| Crystal | Space group | Theory | E_f [eV per atom] |
|---|---|---|---|
| Cd₂Li₃CsSe₄ | I4̄m2 | r²SCAN | -1.19 |
| AuAgCs₂C₄ | I4/mmm | HSE06 | 0.27 |